First-principles data

hydroxylated α-quartz SiO$_{2}$(10-10) with 7.6 vicinal Si–OH per nm², band of the Si-O stretch of OH bonded to Si (one mode per cell) at the reacting site before the step O-H* + SiMe3(NMe2) → O-SiMe3* + HNMe2, cell area 1.3 nm²
functional: r2SCAN+rVV10
remark: not checked against measurements; less sure, as it couples to atoms that were held
infrared band strength per cell for out-of-plane polarisation: 47 km/mol